Te substituting for As (site 1 of 2) in Mg2Ge2PAs3 [C2] (1 in 12) was studied in PBEsol, where its calculated widest gap near the Fermi level equals 0.756 eV and its calculated gap between filled and empty levels equals 0.000 eV.
Within SCAN0, Au_Ge in cubic In2Ge2O7 (substitution level 1/8) is found to have a calculated widest gap near the Fermi level of 3.172 eV, a calculated gap between filled and empty levels of 3.172 eV, a net spin moment of the cell of 1 μB and a largest spin moment on one atom of 0.391 μB. In the lab, undoped In2Ge2O7 (C2/m) shows a band gap of 4.43 eV.
Vac_Cr⁰ in AuCr4GaS8 [F-43m] (28 atoms/cell) was studied in HSE06 (remark: not the ground state), where its calculated widest gap near the Fermi level equals 0.601 eV, its calculated gap between filled and empty levels equals 0.601 eV, its net spin moment of the cell equals 18 μB and its largest spin moment on one atom equals 3.064 μB.
Bi_Sb in InGaAsSb [P2221] (substitution level 1/8) was studied in HISS, where its calculated widest gap near the Fermi level equals 0.295 eV and its calculated gap between filled and empty levels equals 0.295 eV.
Within HSE06, P substituting for O (3-fold site) in Zn2SnO4 [Cmmm] (1 in 16) is found to have a calculated widest gap near the Fermi level of 0.801 eV and a calculated gap between filled and empty levels of 0.000 eV.
GaAl6P6As [R3m] was studied in PBEsol, where its calculated widest gap near the Fermi level equals 1.220 eV and its calculated gap between filled and empty levels equals 1.220 eV.
Within DD-PBE0, Ti_Zn in ZnTe [P6422] (substitution level 1/12) is found to have a calculated widest gap near the Fermi level of 0.477 eV, a calculated gap between filled and empty levels of 0.477 eV, a net spin moment of the cell of 2 μB and a largest spin moment on one atom of 1.595 μB. Experimentally, undoped ZnTe (cubic, F-43m) has a band gap of 2.28 eV (300 K, direct).
Pb_In in InAl7As8 [Pmm2] (substitution level 1/4) was studied in HSE06, where its calculated widest gap near the Fermi level equals 1.267 eV and its calculated gap between filled and empty levels equals 0.000 eV.
Tl2CN2 [P-1] was studied in r²SCAN+SOC, where its calculated widest gap near the Fermi level equals 1.841 eV and its calculated gap between filled and empty levels equals 1.841 eV.
Zn_Se⁰ (site 5 of 6) in Cd5ZnSe6 [P3m1] (36 atoms/cell) was studied in DSH (remark: doubtful: the moment doesn't fit the electron count, so bands are partly filled on this k-mesh), where its calculated widest gap near the Fermi level equals 0.927 eV, its calculated gap between filled and empty levels equals 0.000 eV, its net spin moment of the cell equals 1.5 μB and its largest spin moment on one atom equals 0.190 μB.
Au_Al in chalcopyrite AgAlTe2 (substitution level 1/10) was studied in HSE06, where its calculated widest gap near the Fermi level equals 1.599 eV. Measurements on undoped AgAlTe2 (chalcopyrite, I-42d) find a band gap of 2.2 eV.
Sn3Ge4Se2Te5 [Cm] was studied in r²SCAN+SOC, where its calculated widest gap near the Fermi level equals 0.216 eV and its calculated gap between filled and empty levels equals 0.216 eV.